When the (100) surface of TaPd2Au6 in C2/m (11.7 Å film) is calculated with MS-B86bl, the electron work function is 4.6 eV.